{"compound": "Ti", "space_group": "P6/mmm", "system": "+0.5% uniaxial strain along [11-20]", "method": "spline MEAM (force field)", "remark": "without LO-TO splitting", "highest-frequency Γ mode without LO–TO splitting [cm^-1]": 212}